Computed values

Boltzmann equation in r2SCAN run on LiHgGaF6 in #163, temperature: 300 finished: average κL at 300 K (BTE, r2SCAN) = 2.54 W/mK